| Compound | Space group | System | Method | Remark | Result |
|---|---|---|---|---|---|
| Cu₃BaO₄ | Cmmm | point defect Ge_{Cu} (site 2 of 2), 1 in 12 | optPBE-vdW | doubtful: the moment doesn't fit the electron count, so bands are partly filled on this k-mesh | net spin moment of the cell 2.54 μB; largest spin moment on one atom 0.440 μB |
| Al₆Zn₂Ag₃ | R3̄m | - | DFT-PBEsol | - | density of states within about 0.4 eV of the Fermi level 0.336 states/eV per atom |
| Zn₂AgCuRb₂S₄ | C2/m | - | DFT-HSE06 | - | volume 24.9 Å³/atom |
| AgMgSe₂O₆ | C2/m | point defect I_{Se}, 1 in 6 | DFT-r2SCAN | - | density of states within about 0.4 eV of the Fermi level 0.215 states/eV per atom |
| CuIr₂Ta | I4/mmm | point defect V_{Cu}⁰, 32-atom cell, from the pure elements | DFT-r2SCAN | - | defect formation energy 1.57 eV |
| Zr2Co2Au | P4/mbm | - | DFT-HSE06 | doubtful: it includes the strain energy of another functional's geometry | energy of formation -0.18 eV/atom |
| AlCu₅Ag₆ | Amm2 | point defect Oᵢ⁰, 36-atom cell | BEEF-vdW | - | density of states within about 0.4 eV of the Fermi level 0.280 states/eV per atom |
| SnSi3C2Ge2 | Fmm2 | neutral Ge-on-Si antisite (site 2 of 2), 32-atom cell | DFT-r2SCAN | doubtful: the cells may differ in a second way, such as a distortion that only some of them made, so their differences needn't come from the stated change | largest shift of a host atom 0.320 Å |
| β-molybdenum digermanide | I4/mmm | point defect Sb_{Ge}, 1 in 18 | DFT-r2SCAN | - | substitution energy 1.01 eV |
| Ga4PAs3 | Pm | Ge substituting for As (site 5 of 6), 1 in 12 | DFT (LDA) | doubtful: it includes the strain energy of another functional's geometry | substitution energy 1.12 eV |
| TcSrO₃ | - | (110)-oriented film, about 10 Å thick (on the ordered crystal's own axes), with S for the outermost O | DFT-HSE06 | - | calculated smallest direct gap 1.522 eV |
| Zr3CAs | Cmcm | (110) surface, 10.0 Å film | HISS | doubtful: it includes the strain energy of another functional's geometry | surface energy 2.40 J/m2 |
| LiB₆C | Amm2 | point defect Mg_{Li}, 1 in 8 | DFT-r2SCAN | doubtful | net spin moment of the cell 0.259 μB; largest spin moment on one atom 0.024 μB |
| VOBr2 | Immm | sheet, 2 layers | HSE06+D3(BJ) | doubtful: this k-mesh is coarse for a metal | ionization energy 7.21 eV |
| Sc2MnNiO6 | P21/c | - | r2SCAN+rVV10 | not the ground state | net moment 0.50 μB/atom |
| PtPdSi2 | P21/m | (010) surface, 7.1 Å film | DFT (LDA) | - | work function 5.04 eV |
| Heusler SnPd₂Hf(110) surface | - | 9.2 Å film | r2SCAN+SOC | - | density of states within about 0.2 eV of the Fermi level 0.542 states/eV per atom |
| Rb₂HOCl | P2₁/m | - | SevenNet-0+D3(BJ) (machine-learned potential) | - | volume 24.1 Å³/atom |
| ZnCoRhMn | F4̄3m | point defect Co_{Mn}⁰, 32-atom cell | PBEsol+DMFT | - | largest lasting moment of a d shell in the paramagnet 3.616 μB; largest instantaneous moment of a d shell 3.768 μB |
| MgCd2Se2Te | P3m1 | (11-20) surface, 6.6 Å film | WC | - | ionization energy 5.63 eV |
| K₃F₂Br(100) surface | Immm | 4.3 Å film | DFT-r2SCAN | - | electron affinity 0.71 eV |
| SnGe₂(100) surface | I4̄m2 | 4.2 Å film, hydrogen-capped | HSE12+SOC | doubtful: this k-mesh is coarse for a metal | electron affinity 3.25 eV |
| Pd₂Y₇S₂(010) surface | Imm2 | 14.9 Å film | r2SCAN+SOC | doubtful: it includes the strain energy of another functional's geometry | surface energy 1.44 J/m2 |
| W₄NbS₅Se₅ | Cm | 2D slab, 2 layers | TM | - | calculated band gap 0.00 eV |